Computed values

When a P dopant on an O site (site 7 of 7) in CsHS₂O₇ [P1̄, No. 2] (1/28 substitution) is calculated with r2SCAN+rVV10, the substitution energy is 3.77 eV.

We ran r2SCAN+SOC on a Ti dopant on a La site in anti-ThCr2Si2-type La₂BiO₂ (1/10 substitution) (remark: doubtful: it includes the strain energy of another functional's geometry) and found that its substitution energy is 2.57 eV.

We ran DFT (LDA) on a Cd dopant on an Ag site in RbAgHgSe₂ [C2/m, No. 12] (1/6 substitution) (remark: doubtful: it includes the strain energy of another functional's geometry) and found that its substitution energy is -0.21 eV.

When a Sc dopant on a Zn site in chalcopyrite-type ZnSnP₂ (1/10 substitution) is calculated with r2SCAN+D3(BJ), the substitution energy is -0.14 eV.